Computed values

Compound	Case	Theory	Mean bond length from Sb to the ligand's alcohol O [Å]	Mean bond length from Sb to the ligand's carboxyl O [Å]	Mean bond length from Sb to hydroxide [Å]	Mean bond length from Sb to water [Å]	Number of hydrogen bonds donated to the outer waters	Number of hydrogen bonds accepted from the outer waters
aqueous [Sb(C6H6O7)(OH)(H2O)]	square pyramidal, singlet, ligand bound by 1 alcohol O and 2 carboxyl O, protonated at carboxyl O ×2; ligand, in any protonation state: citrate	B3LYP-D4/C-PCM with 12 explicit outer waters	2.029	2.500	2.038	2.466	3	8